Computed values

crystal & space group & system & method & result \\
\hline
CsKMg2Sb2 & P4mm & neutral Cu interstitial, 24-atom cell & MS-B86bl & total spin moment m$_{s}$ of the cell 1.001 μ_B; highest spin magnetic moment among all atomic sites 0.119 μ_B \\
monoclinic TlAsSe3 & P2_1 & - & r2SCAN & hole effective mass (harmonic mean over directions) 0.634 m_e \\
Fe$_{3}$GaGe$_{2}$ & P6/mmm & - & PBEsol+DMFT & largest paramagnetic-state d-shell local moment at long times 1.277 μ_B; largest unscreened (instantaneous) d-shell local moment 2.052 μ_B \\
HfTi$_{3}$C$_{2}$As$_{2}$ & P3m1 & substitutional tantalum on the titanium site (site 1 of 3), 1 of 12 replaced & PET-OMat-S (machine-learned potential) & substitutional energy 0.34 eV \\
Pt$_{11}$Al$_{5}$ & P2/m & neutral platinum-site vacancy (site 5 of 7), 32-site supercell & PBEsol & density of states within about 0.4 eV of the Fermi energy 0.375 states/eV per atom \\
CaBi$_{2}$O$_{4}$ & Fdd2 & - & PBEsol & hole effective mass (harmonic mean over directions) 0.662 m_e; isotropic shear modulus μ (Hill approximation) 29.30 GPa; Hill-averaged Young's modulus 79.49 GPa; ν$_{VRH}$ 0.357; longitudinal sound speed in the polycrystalline material 4.144 km s⁻¹ \\
NbRuP (001) surface & Pnma & 14.3 Å thin film & HSE06 & density of states within about 0.2 eV of the Fermi energy 0.302 states/eV per atom \\
CoPt$_{2}$O$_{6}$ (10$\bar{1}$1) surface & P$\bar{3}$1m & 12.0 Å thin film & r2SCAN & mean nearest-neighbour distance 1.954 Å; separation of the film's two opposite outermost atomic planes 11.57 Å; closest atom–atom distance 1.859 Å \\
Nb3VN4 & P3m1 & (11-20) surface, 7.8 Å film & PBEsol & surface energy 1.65 J/m^2 \\
ScTi5Co6 & Immm & - & r2SCAN & net spin moment 0.39 μB per atom \\
Mg$_{2}$Ir$_{2}$Ga & P4/mbm & - & mBEEF & density of states within about 0.4 eV of the Fermi energy 0.227 states/eV per atom \\
SrCaCu$_{2}$P$_{2}$ & P$\bar{3}$m1 & neutral calcium-on-copper antisite, 24-atom cell, μ$_{i}$ = μ$_{i}$(pure element) & r2SCAN+rVV10 & defect formation energy 1.72 eV \\
YFeF$_{6}$ & Fm$\bar{3}$m & - & N12 & highest spin magnetic moment among all atomic sites 4.111 μ_B \\
CaZnPb & - & film, in (10$\bar{1}$0) orientation,, ca. 12 Å thick, outermost zinc exchanged for mercury & PBEsol & density of states within about 0.2 eV of the Fermi energy 0.520 states/eV per atom \\
HfPdSn & P63mc & Mo substituting for Hf, 1 in 12 & PBEsol & substitutional energy 2.50 eV \\
WAg (100) surface & Cmme & 4.7 Å thin film & v2-sregTM & WF 4.30 eV \\